DFT results

* Zr<sub>2</sub>Al<sub>2</sub>Si<sub>2</sub>C<sub>5</sub> [R-3m], Si<sub>Zr</sub><sup>×</sup>, 33-atom cell: r²SCAN mean outward shift of the defect site's first shell of neighbours -0.039 Å, largest shift of a host atom 0.120 Å
* Ba<sub>6</sub>Sr<sub>2</sub>Pd [Fm-3m], V<sub>Sr</sub><sup>×</sup>, 36-atom cell: r²SCAN mean outward shift of the defect site's first shell of neighbours 0.004 Å, largest shift of a host atom 0.035 Å